DFT results

Crystal, Space group, System, Method, Result
Mn2CoSb, #216, "(110) surface plane, 4.2 Å slab", HSE06, mean density of states in a window of roughly ±0.2 eV centred on EF 0.260 states/eV per atom; spin polarisation in the vicinity of the Fermi level -12.99 %; maximum spin magnetic moment on a single atom 4.120 Bohr magnetons
Ti4VGe3, I4/mcm, "(101) surface, 8.8 Å film", LDA, mean density of states in a window of roughly ±0.2 eV centred on EF 1.151 states/eV per atom